Calculated properties

AlNV2 in P6_3/mmc, #194, (11-20) facet, thickness t = 5.7 Å by HSEsol (remark: doubtful: it includes the strain energy of another functional's geometry) → surface energy 2.65 J/m²
Rb3Cd2Cl7 in I4/mmm, (001) surface, 13.1 Å film by r2SCAN → surface energy 0.11 J/m²
Cs2MgCl4 in I4/mmm, (001) surface, 8.4 Å film by rev-vdW-DF2 (remark: doubtful: it includes the strain energy of another functional's geometry) → surface energy 0.14 J/m²
AsFrLi2 in Pmmn, #59, (010) facet, thickness t = 7.0 Å by BLYP → surface energy 0.20 J/m²
Ga2IrRuSr in I-4m2, #119, (100) facet, thickness t = 6.4 Å by HSE06 (remark: doubtful: it includes the strain energy of another functional's geometry) → surface energy 1.55 J/m²
Hf2IrSi2 in Immm, (100) surface, 7.5 Å film by LDA (remark: doubtful: it includes the strain energy of another functional's geometry) → surface energy 2.97 J/m²
Pt3Ag2 in R-3m, (10-11) surface, 7.2 Å film by r2SCAN+SOC (remark: doubtful: it includes the strain energy of another functional's geometry) → surface energy 1.68 J/m²
Ag3InSn2 in Cmcm, #63, (010) facet, thickness t = 8.5 Å by HSEsol (remark: doubtful: it includes the strain energy of another functional's geometry) → surface energy 0.86 J/m²
ullmannite-type BiIrTe, (001) facet, thickness t = 16.3 Å by PET-MAD-S 1.6 (machine-learned potential) → surface energy 0.98 J/m²
AlCuNiZr in F-43m, #216, (110) facet, thickness t = 4.3 Å by PET-OMat-S (machine-learned potential) → surface energy 1.58 J/m²
CrGe2LiO6 in C2/c, #15, (010) facet, thickness t = 8.5 Å by r2SCAN → surface energy 1.90 J/m²
BCo2 in I4/mcm, #140, (100) facet, thickness t = 4.9 Å by CHGNet 0.3.0 (machine-learned potential) → surface energy 2.25 J/m²